First-principles data

Ta₄As₅P₃ [P1] was studied in GAM, where its formation energy referenced to the C2/m phases of TaP₂ and TaAs₂ equals 32.45 meV/atom.